Computed values

FSbSr2 in P4/mmm, O_F center, 12.5% O by DFT (PBEsol) -> cell parameter a 5.141 Å, c 4.304 Å, average nearest-neighbor distance at the 4-coordinate dopant site 2.408 Å, lattice volume change on a per-atom basis -0.336 %
AgCu2Sn in P2_1/m by DFT-LDA -> cell parameter a 4.841 Å, cell length b 4.346 Å, c 5.628 Å, density 9.925 g cm⁻³, nearest-neighbor distance averaged over all atoms 2.597 Å, conventional unit-cell parameter β 91.89 deg
AsGaInP in I2_12_12_1, Cd_In center, 25% Cd by r2SCAN meta-GGA -> cell parameter a 5.761 Å, cell length b 5.764 Å, c 11.57 Å, average nearest-neighbor distance at the 4-coordinate dopant site 2.588 Å, lattice volume change on a per-atom basis -0.333 %
ordered ZnS0.5Se0.5 in P3m1, Cu_Zn center (next to 3 S and 1 Se), under +3% of biaxial strain in the (0001) plane, 1 in 18 by DFT (PBE) -> cell parameter a 4.067 Å, c 6.356 Å, average nearest-neighbor distance at the 4-coordinate dopant site 2.421 Å, lattice volume change on a per-atom basis -0.397 %
ordered In0.5Al0.5P in P-4m2 by DFT (PBE) -> cell parameter a 4.045 Å, c 5.732 Å
Li7O6Ta in R3 by DFT (PBEsol) -> cell parameter a 5.532 Å, c 14.56 Å
YGa2AlN4 in P3m1 by DFT (PBEsol) -> cell parameter a 3.283 Å, c 10.81 Å, density 5.123 g cm⁻³, nearest-neighbor distance averaged over all atoms 1.961 Å, average distance between Al and its 4 nearest neighbours 1.958 Å
Co2CuNaO4 in P-1 by r2SCAN meta-GGA -> cell parameter a 2.862 Å, cell length b 4.974 Å, c 5.386 Å, density 6.140 g cm⁻³, nearest-neighbor distance averaged over all atoms 1.991 Å, average distance between Cu and its 6 nearest neighbours 2.240 Å